DFT results

GaNZr3 [Cmcm], (1 1 0) surface plane, d_slab = 6.4 Å by HSE06 => E_vac − EF 3.39 eV
PdCuZnAl [F-43m], (110) surface, 6.3 Å film by PBEsol (remark: doubtful: the k-mesh, or the interpolation on it, may be too coarse) => E_vac − EF 4.80 eV
CrGe, slab model of the (10-10) surface, film thickness ~12 Å by PBEsol => E_vac − EF 4.62 eV
In2GaAs2Sb [P-3m1], (10-10) surface, 6.8 Å film by vdW-DF2 => E_vac − EF 4.20 eV
Co2Mo3RuSi3 [P3m1], (11-20) surface plane, d_slab = 7.9 Å by r²SCAN => E_vac − EF 4.42 eV
V2W [P-3m1], (10-10) surface plane, d_slab = 11.0 Å by r2SCAN+D3(BJ) => E_vac − EF 3.90 eV
L12 FePd3, (3 1 1) surface plane, d_slab = 4.6 Å by AM05 => E_vac − EF 4.62 eV
Sn2Sr5, slab model of the (001) surface, ~8 Å thick, outermost Sn replaced by In by HSE06 (remark: doubtful: this k-mesh is coarse for a metal) => E_vac − EF 2.91 eV
Al4Ca2CuPd [Amm2], (0 1 0) surface plane, d_slab = 10.4 Å by PBEsol => E_vac − EF 3.79 eV
Li2N2U [P-3m1], (10-11) surface plane, d_slab = 10.5 Å by PBEsol => E_vac − EF 2.67 eV
GeRh2Zn [Fm-3m], (1 1 0) surface plane, d_slab = 8.4 Å by optB88-vdW => E_vac − EF 5.10 eV
Cu3MgNi2 [R-3m], (0001) surface plane, d_slab = 6.3 Å by HSEsol => E_vac − EF 4.26 eV
AsLa2Se [P4/mmm], (1 1 0) surface plane, d_slab = 6.1 Å by PBEsol => E_vac − EF 2.87 eV
Ag2Au2Mg3 [R-3m], (0001) surface plane, d_slab = 20.1 Å by vdW-DF3-opt1 (remark: doubtful) => E_vac − EF 4.13 eV
CuHf4Pd [P4/mmm], (1 1 0) surface plane, d_slab = 9.0 Å by N12 => E_vac − EF 3.52 eV
Ba2S3Y, slab model of the (10-10) surface, film thickness ~14 Å, plane indexed on the ordered lattice, Pb replacing the outermost Ba atoms by HSE12s+SOC => E_vac − EF 4.03 eV